DFT results

hybrid DFT (HSE06) predicts that a F–vacancy defect pair (F_N–V_Ga) in alpha-GaN (charge +1, spin 1, about Cs symmetry, nucleus: N with 3 Ga at 1.87 to 1.88 Å, 3.41 Å from the atom with the most spin) (remark: the ground state is unsure) has a nitrogen-14 hyperfine interaction tensor eigenvalue closest to zero of 6.26 MHz, an intermediate-magnitude principal value of the ¹⁴N hyperfine tensor of 6.71 MHz, a largest-magnitude principal component of the nitrogen-14 hyperfine interaction of 16.2 MHz and a core-polarization contribution to the ¹⁴N isotropic hyperfine coupling constant of -3.38 MHz.
hybrid DFT (HSE06) gives Pt at the Si position (Pt_Si) in β-Si₃N₄ (charge +1, spin 1/2, about Cs symmetry, nucleus: N with 2 Si at 1.74 Å and 1 Pt at 1.84 Å, 1.84 Å from the atom with the most spin) a nitrogen-14 hyperfine interaction tensor eigenvalue closest to zero of 0.76 MHz, an intermediate-magnitude principal value of the ¹⁴N hyperfine tensor of 6.87 MHz, a largest-magnitude principal component of the nitrogen-14 hyperfine interaction of 28.3 MHz and a core-polarization contribution to the ¹⁴N isotropic hyperfine coupling constant of -4.69 MHz.